Relaxed structures from a DFT study of La on Zr's site next to Si on Zr's site in ZrO2 (P21/c)

They can include metastable forms, forms that only their symmetry keeps from distorting, and reference structures, such as a clean host or a free molecule. Many lattices were held, and may come from another functional. Learned potentials proposed many of the starting structures, and made any amorphous part.

A supercell with the defect (1 La, 96 O, 1 Si and 46 Zr atoms, net moment 1 μB), relaxed in HSE06:
144
Lattice="-4.2917 -10.4497 -5.2508 4.2917 -10.4497 5.2508 -11.1685 5.2249 5.2802" pbc="T T T"
Zr -3.373 -10.273 -3.758
O -4.962 -9.127 -2.85
O -4.661 -6.408 -2.621
O -4.494 -11.772 -2.503
O -2.532 -9.711 -1.916
O -7.747 -9.516 -1.87
O -2.551 -14.693 -1.844
O -2.632 -4.429 -1.748
Zr -6.028 -10.616 -1.525
Zr -6.129 -5.415 -1.512
La -3.567 -7.875 -1.217
Zr -3.809 -13.256 -1.082
Zr -8.963 -8.061 -1.111
O -2.11 -17.354 -0.789
O -2.088 -12.179 -0.776
O -7.256 -12.123 -0.777
O -12.416 -6.95 -0.804
O -7.274 -6.923 -0.775
O -0.253 -19.631 -0.192
O -5.377 -14.39 -0.095
O -0.209 -14.44 -0.109
O -10.523 -9.189 -0.137
O -5.388 -9.205 -0.063
O -1.437 -7.002 -0.129
O -10.548 -3.948 -0.126
O -5.397 -3.901 -0.124
O -0.247 -3.949 -0.074
O -4.914 -11.726 0.133
O -10.077 -6.497 0.118
O -4.984 -6.386 0.165
O -3.041 -13.964 0.799
O -8.196 -8.752 0.779
O -13.359 -3.557 0.78
O -8.195 -3.526 0.775
O -3.043 -3.547 0.788
O -3.021 -8.689 0.967
Zr -1.383 -18.056 1.082
Zr -6.498 -12.827 1.101
Zr -1.347 -12.814 1.108
Zr -11.618 -7.65 1.096
Zr -6.473 -7.632 1.098
Zr -11.666 -2.42 1.129
Zr -6.489 -2.398 1.112
Zr -1.351 -2.378 1.118
Zr 0.883 -10.188 1.438
Si -1.804 -7.688 1.373
Zr -4.269 -15.435 1.537
Zr -9.385 -10.234 1.532
Zr -4.297 -10.231 1.548
Zr -9.373 -5.031 1.507
Zr -4.233 0.239 1.492
Zr 0.884 -15.478 1.553
Zr -4.268 -4.985 1.554
Zr 0.912 -4.959 1.608
O -2.565 -11.325 1.841
O -12.81 -6.193 1.787
O -7.695 -0.901 1.832
O -2.554 -0.902 1.83
O -2.654 -16.607 1.855
O -7.705 -11.377 1.887
O -7.681 -6.157 1.855
O -2.55 -6.349 2
O -13.024 -1.176 2.183
O -0.786 -8.677 2.265
O -5.836 -14.31 2.52
O -0.607 -14.247 2.511
O -10.948 -9.131 2.518
O -5.839 -9.098 2.546
O -10.929 -3.913 2.458
O -5.795 -3.897 2.496
O -0.673 -3.819 2.54
O -5.8 1.332 2.479
O -10.459 -6.617 2.75
O -10.536 -1.356 2.708
O -5.39 -17.011 2.767
O -10.498 -11.797 2.764
O -5.362 -11.769 2.756
O -0.243 -11.673 2.751
O -5.352 -6.569 2.78
O -5.365 -1.353 2.751
O -0.092 -6.328 2.891
O 1.557 -9.506 3.335
O -8.636 -14.743 3.409
O -3.498 -14.731 3.411
O -8.619 -9.544 3.423
O -8.579 -4.333 3.379
O -3.449 -4.314 3.391
O -8.648 0.888 3.425
O -3.525 -9.559 3.46
Zr -6.943 -15.892 3.737
Zr -12.05 -10.665 3.745
Zr -12.027 -5.527 3.702
Zr -6.919 -5.471 3.743
Zr -6.924 -0.23 3.727
Zr -6.936 -10.66 3.76
Zr -1.84 -10.685 3.755
Zr -1.745 -5.434 3.794
Zr -11.976 -0.18 3.775
Zr 0.456 -7.96 4.098
Zr -9.814 -2.909 4.122
Zr -9.855 -13.284 4.169
Zr -4.717 -13.27 4.164
Zr 0.467 -13.266 4.155
Zr -9.827 -8.089 4.19
Zr -4.685 -8.047 4.19
Zr -4.655 -2.824 4.152
Zr -9.827 2.398 4.195
O 2.158 -12.149 4.444
O -8.099 -1.727 4.448
O -2.988 -12.149 4.481
O -8.127 -6.951 4.507
O -2.999 -6.908 4.532
O -8.177 -12.088 4.578
O -1.096 -9.163 5.04
O -11.217 -4.145 5.014
O -6.215 -3.961 5.117
O -6.249 -9.181 5.18
O -10.566 -1.165 5.264
O -10.932 -11.742 5.396
O -5.803 -11.729 5.381
O -0.646 -11.72 5.381
O -10.91 -6.599 5.423
O -5.802 -6.501 5.41
O -0.67 -6.489 5.41
O -5.776 -1.27 5.381
O -10.969 3.941 5.385
O 1.217 -8.727 5.985
O -9.009 -3.535 6.014
O -3.893 -3.52 6.027
O -9.047 1.708 6.042
O -9.01 -8.829 6.094
O -3.917 -8.741 6.073
Zr -7.369 -7.609 6.385
Zr -2.221 -7.606 6.375
Zr -7.357 -2.376 6.352
Zr -5.1 -10.241 6.792
Zr -5.117 -4.987 6.781
O -8.593 -6.108 7.08
O -3.423 -6.119 7.109
O -8.539 -0.895 7.122
O -6.692 -3.884 7.744
O -6.708 -9.145 7.818
O -6.269 -6.573 8.025
Zr -7.842 -5.422 8.967
